{"formula": "PrCo2As2", "sg": "I4/mmm, #139", "case": "compare: mixture", "xc": "GGA-PBEsol", "remark": "4f moments left out", "largest moment on an atom in PBEsol [μB]": 0.75}
{"formula": "DyFe3Co2", "sg": "P6/mmm", "case": "compare: mixture", "xc": "GGA-PBEsol", "remark": "4f moments left out", "largest moment on an atom in PBEsol [μB]": 2.36}